Task: estimate the r2SCAN result for WMo$_{2}$VTe$_{8}$ (P-6m2, no. 187).
Answer: calculated energy of the lowest unoccupied state relative to the highest occupied state 0.090 eV

Task: estimate the r2SCAN result for Co$_{3}$Rh$_{2}$PtNi$_{2}$ (Cm, no. 8).
Answer: calculated bandgap 0.00 eV

Task: estimate the PBEsol result for the (100) surface of CaCo$_{2}$As$_{2}$ (P4/nmm, no. 129) (d$_{slab}$ = 6.1 Å).
Answer: E$_{surf}$ 1.13 J/m2

Task: estimate the HSE06 result for the (110) surface of Sc$_{2}$IrPt (P4/mmm, no. 123) (d$_{slab}$ = 6.8 Å) (remark: doubtful: it includes the strain energy of another functional's geometry).
Answer: E$_{surf}$ 1.61 J/m2

Q: What does Stillinger-Weber (force field) give for Cd$_{3}$Zn$_{2}$SeTe$_{4}$ (Imm2, no. 44)?
A: The modulus of rigidity (Hill average) is 21.99 GPa, the Hill-averaged Young's modulus is 57.46 GPa, the Voigt-Reuss-Hill Poisson ratio ν$_{VRH}$ is 0.306, the polycrystalline longitudinal sound velocity is 3.692 km s⁻¹, the shear sound speed (polycrystalline) is 1.951 km s⁻¹ and the Debye temperature derived from elastic moduli is 208.1 K.

Task: estimate the DD-PBE0 result for a substitutional vanadium impurity at the germanium site in stannite CZGS (I-42m, no. 121) (substitution level 1/4).
Answer: calculated energy of the lowest unoccupied state relative to the highest occupied state 0.953 eV, net spin magnetization integrated over the cell 1 μ_B and largest on-site spin moment 1.140 μ_B

Task: estimate the LDA result for a substitutional antimony impurity at the tellurium site (next to 1 Ga and 2 In) in InGa$_{7}$Te$_{2}$Se$_{6}$ (P1, no. 1) (substitution level 1/4).
Answer: calculated energy of the lowest unoccupied state relative to the highest occupied state 0.000 eV

Task: estimate the PBEsol result for a film, in (11-20) orientation, of BaTiF$_{6}$ (barium hexafluorotitanate) (thickness of about 7 Å, with substitution of the outermost F by H).
Answer: thickness between the outermost atoms 5.761 Å and distance from a substituted site to the nearest host atom in the film 1.759 Å

Task: estimate the vdW-DF-C09 result for the (11-20) surface of Ru$_{2}$IrCo$_{4}$ (R3m, no. 160) (d$_{slab}$ = 5.2 Å).
Answer: calculated bandgap 0.00 eV

Task: estimate the MACE-MPA-0+D3(BJ) (machine-learned potential) result for the (010) surface of ordered ZnSe$_{0.5}$Te$_{0.5}$ (Cm, no. 8) (d$_{slab}$ = 10.4 Å).
Answer: E$_{surf}$ 0.46 J/m2

Q: What does r2SCAN+rVV10 give for the (11-20) surface of SrRhO$_{6}$I (P312, no. 149) (d$_{slab}$ = 5.2 Å)?
A: The electron affinity (EA) is 4.71 eV.

Q: What does r2SCAN give for the (100) surface of La$_{2}$AuCu (Pmn2$_{1}$, no. 31) (d$_{slab}$ = 9.3 Å)?
A: The E$_{surf}$ is 0.97 J/m2.

Task: estimate the MS-B86bl result for Sc$_{8}$B$_{15}$C (P-6m2, no. 187).
Answer: DOS within ~0.4 eV of E$_{F}$ 0.280 states/eV per atom

Q: What does PET-OMat-S (machine-learned potential) give for Nb$_{4}$Co$_{3}$Ni$_{5}$ (Amm2, no. 38)?
A: The modulus of rigidity (Hill average) is 80.82 GPa, the Hill-averaged Young's modulus is 213.1 GPa, the maximum zone-centre vibrational frequency of the computational cell is 373.9 1/cm, the NbCo$_{2}$–NbNi$_{2}$ mixing energy (P63/mmc endmembers as reference) is 9.421 meV atom⁻¹, the Voigt-Reuss-Hill Poisson ratio ν$_{VRH}$ is 0.318 and the polycrystalline longitudinal sound velocity is 5.795 km s⁻¹.

Task: estimate the HSE06 result for a substitutional selenium impurity at the oxygen site (site 4 of 4) in MgTi$_{2}$O$_{4}$ (R3m, no. 160) (substitution level 1/16) (remark: doubtful: the cells may differ in a second way, such as a distortion that only some of them made, so their differences needn't come from the stated change).
Answer: ΔE$_{sub}$ 4.59 eV

Task: estimate the PBEsol result for the (100) surface of SrMnNiGe$_{2}$ (I-4m2, no. 119) (d$_{slab}$ = 4.1 Å).
Answer: DOS within ~0.2 eV of E$_{F}$ 0.680 states/eV per atom, near-E$_{F}$ spin polarization 4.21 % and largest on-site spin moment 3.470 μ_B